Task: estimate the hybrid DFT (HSE06) result for the (11-20) facet of Cs2F6Fe (P-3m1) (6.1 Å thin film).
Answer: calculated band-gap energy 2.6 eV

Task: estimate the r2SCAN+D3(BJ)-ATM result for the (110) facet of CsCl-type CaPd (Pm-3m) (9.8 Å thin film).
Answer: calculated band-gap energy 0.0 eV

Q: What does hybrid DFT (HSE06) give for a film with its surfaces parallel to the (100) planes of SiTaTi (film thickness ~11 Å, plane indexed on the ordered lattice)?
A: The calculated band-gap energy is 0.0 eV.

Task: estimate the DFT (r2SCAN) result for the (10-10) facet of GaIrSc (P-62m) (18.2 Å thin film).
Answer: calculated band-gap energy 0.0 eV

Task: estimate the hybrid DFT (HSE06) result for the (010) surface of Fe3B4 (Immm) (5.9 Å film).
Answer: calculated band-gap energy 0.0 eV

Task: estimate the DFT-PBEsol result for the (110) surface of Ti5Pd (P4/mmm) (4.1 Å film).
Answer: calculated band-gap energy 0.0 eV

Task: estimate the HISS result for the (001) facet of Ag8Au2In (C2/m) (12.5 Å thin film).
Answer: calculated band-gap energy 0.0 eV

Task: estimate the hybrid DFT (HSE06) result for N8SiSnY4Zn2 (Cm).
Answer: calculated band-gap energy 1.8 eV

Q: What does hybrid DFT (HSE06) give for the (010) facet of Al8GeIr2 (C2/m) (14.2 Å thin film)?
A: The calculated band-gap energy is 0.0 eV.

Task: estimate the DFT (r2SCAN) result for CoCu6 (R-3).
Answer: calculated band-gap energy 0.0 eV

Task: estimate the DFT (r2SCAN) result for platinum pernitride (PtN2) (Pa-3).
Answer: calculated band-gap energy 1.6 eV

Q: What does DFT (LDA) give for Y5P4S (I4/m)?
A: The calculated band-gap energy is 0.0 eV.

Q: What does hybrid DFT (HSE06) give for the (10-10) facet of AgCl3Mg (P-31m) (5.7 Å thin film)?
A: The calculated band-gap energy is 4.8 eV.

Q: What does hybrid DFT (HSE06) give for the (001) facet of CoPdY4 (C2/c) (10.2 Å thin film)?
A: The calculated band-gap energy is 0.0 eV.

Task: estimate the DFT-PBEsol result for the (11-20) facet of AsTe2Tl (R3m) (4.2 Å thin film).
Answer: calculated band-gap energy 1.1 eV
When bulk AsTe2Tl (amorphous) is measured, the optical gap is 0.62 eV (300 K).

Task: estimate the HISS result for the (001) facet of NbTi2 (I4/mmm) (17.5 Å thin film).
Answer: calculated band-gap energy 0.0 eV
Experiment gives bulk NbTi2 (phase not stated) a band gap of 0 eV (a metal, no gap).

Task: estimate the HSEsol result for the (11-20) facet of CaHgI2 (R-3m) (15.4 Å thin film).
Answer: calculated band-gap energy 4.0 eV

Q: What does r2SCAN+SOC give for the (110) facet of Bi2CdSn (I-42d) (9.5 Å thin film)?
A: The calculated band-gap energy is 0.0 eV.

Q: What does r2SCAN+SOC give for the (111) facet of GaIn8Pt3 (Pm-3m) (3.7 Å thin film)?
A: The calculated band-gap energy is 0.0 eV.

Task: estimate the DFT (r2SCAN) result for the (100) surface of LaBi3 (I4/mmm) (9.4 Å film).
Answer: calculated band-gap energy 0.0 eV

Q: What does hybrid DFT (HSE06) give for CaF12Ni4Sr (C2/m)?
A: The calculated band-gap energy is 6.4 eV.

Q: What does hybrid DFT (HSE06) give for Al4As3InP2 (Imm2)?
A: The calculated band-gap energy is 1.9 eV.

Q: What does optB86b-vdW give for MnSn (P6/mmm)?
A: The calculated band-gap energy is 0.0 eV.

Q: What does hybrid DFT (HSE06) give for InMg5 (Amm2)?
A: The calculated band-gap energy is 0.0 eV.